Simulation summary

r²SCAN run on PtAu2 [P-3m1], (10-10) surface, 12.2 Å film (remark: doubtful) finished: film thickness measured between the outermost atomic centers = 11.30 Å
PBEsol run on CoCr2Se4 [#12], (001) face, 5.4 Å thick finished: film thickness measured between the outermost atomic centers = 4.263 Å
HSE06 run on HNiOCl [P63mc], (11-20) surface, 5.0 Å film finished: film thickness measured between the outermost atomic centers = 3.860 Å, shortest interatomic distance d_min = 0.961 Å
r²SCAN run on CoAg3Al3 [#160], (11-20) face, 5.7 Å thick finished: film thickness measured between the outermost atomic centers = 4.282 Å, shortest interatomic distance d_min = 2.267 Å
r²SCAN run on Mg4ScZn5 [#123], (110) face, 6.9 Å thick (remark: doubtful: the cells may differ in a second way, such as a distortion that only some of them made, so their differences needn't come from the stated change) finished: film thickness measured between the outermost atomic centers = 4.901 Å
r²SCAN run on YbPt3 [Pm-3m], (111) surface, 7.0 Å film finished: film thickness measured between the outermost atomic centers = 5.218 Å
r²SCAN run on BaPtZn3 [#36], (010) face, 18.0 Å thick (remark: doubtful: the cells may differ in a second way, such as a distortion that only some of them made, so their differences needn't come from the stated change) finished: film thickness measured between the outermost atomic centers = 17.12 Å
PBEsol run on pyrite palladium pernitride, (110) face, 6.9 Å thick (remark: doubtful: a label or description may not fit the structure that was computed) finished: film thickness measured between the outermost atomic centers = 10.72 Å
r²SCAN run on Ag3Cu4 [#139], (100) face, 5.7 Å thick (remark: doubtful: the cells may differ in a second way, such as a distortion that only some of them made, so their differences needn't come from the stated change) finished: film thickness measured between the outermost atomic centers = 5.012 Å
r²SCAN run on LiPdH [P4/mmm], (110) surface, 15.6 Å film finished: film thickness measured between the outermost atomic centers = 14.29 Å, shortest interatomic distance d_min = 1.838 Å
r²SCAN run on SrBe2PAs [#107], (100) face, 3.7 Å thick (remark: doubtful: the cells may differ in a second way, such as a distortion that only some of them made, so their differences needn't come from the stated change) finished: film thickness measured between the outermost atomic centers = 4.693 Å
HSE06 run on ZrNH [#216], (110) face, 7.0 Å thick finished: film thickness measured between the outermost atomic centers = 5.767 Å, shortest interatomic distance d_min = 1.927 Å
HSE06 run on Na2LiCoH6 [#225], (110) face, 9.9 Å thick finished: film thickness measured between the outermost atomic centers = 9.507 Å, shortest interatomic distance d_min = 1.505 Å
r²SCAN run on SrHSBr [#186], (11-20) face, 7.0 Å thick finished: film thickness measured between the outermost atomic centers = 4.995 Å, shortest interatomic distance d_min = 1.340 Å
HSE06 run on Sr2PtH6 [#64], (110) face, 7.7 Å thick finished: film thickness measured between the outermost atomic centers = 7.049 Å, shortest interatomic distance d_min = 1.649 Å
HSE06 run on KHS [R3m], (11-20) surface, 12.3 Å film finished: film thickness measured between the outermost atomic centers = 11.03 Å, shortest interatomic distance d_min = 1.345 Å
HSE06 run on SrHN [#107], (100) face, 9.4 Å thick finished: film thickness measured between the outermost atomic centers = 9.153 Å, shortest interatomic distance d_min = 1.027 Å
HSE06 run on Rb3RhH6 [#225], (110) face, 6.1 Å thick finished: film thickness measured between the outermost atomic centers = 4.699 Å, shortest interatomic distance d_min = 1.627 Å
HSE06 run on NaH3ZnO3 [#106], (110) face, 7.6 Å thick finished: film thickness measured between the outermost atomic centers = 8.007 Å, shortest interatomic distance d_min = 0.955 Å
HSE06 run on defect wurtzite HC2N3, (110) face, 7.7 Å thick finished: film thickness measured between the outermost atomic centers = 6.393 Å, shortest interatomic distance d_min = 1.022 Å
HSE06 run on Rb2HOBr [#11], (010) face, 8.8 Å thick finished: film thickness measured between the outermost atomic centers = 7.951 Å, shortest interatomic distance d_min = 0.958 Å
HSE06 run on KSrRhH6 [F-43m], (110) surface, 10.8 Å film finished: film thickness measured between the outermost atomic centers = 10.30 Å, shortest interatomic distance d_min = 1.641 Å
PBEsol run on HPN2 [#19], (100) face, 7.0 Å thick finished: film thickness measured between the outermost atomic centers = 6.357 Å, shortest interatomic distance d_min = 1.033 Å
r²SCAN run on BaCu2GaS4 [I-42m], (100) surface, 9.5 Å film (remark: doubtful: the cell's symmetry or starting geometry may have kept it from a lower structure) finished: film thickness measured between the outermost atomic centers = 8.979 Å